Simulation summary

crystal & space group & case & theory & defect's formation energy in mid-gap, under the growth that favours it [eV] \\
\hline
ordered LiTa$_{0.5}$Nb$_{0.5}$O$_3$ & R3 & substitutional Zr on the Ta site (ZrTa) & the study of a defect (r2SCAN, against HSE06's band edges, with one trapped carrier's self-interaction removed) & 0.56 \\